compound  case  theory  remark  Mo 3d5/2 core-electron binding energy (CEBE) from E_F on a scale anchored to one measured line [eV]  Mo 3d5/2 BE shift from the substrate signal [eV]
Mo(110) with half a monolayer of O adsorbed at three-fold hollows in a (2×1) pattern  surface Mo atom (bonded to O and 10 Mo, and to C of the adsorbate; 1.0 Å below the adsorbate-free surface's top heavy atom) beside reacted InMe3 (split into CH3In (on Mo) and 2 × CH3 (on Mo)), 0.89 nm⁻² coverage  RPBE ΔSCF on r2SCAN+rVV10 geometries  its lab check passed, but had no case like this; other products may be lower  228.10  0.21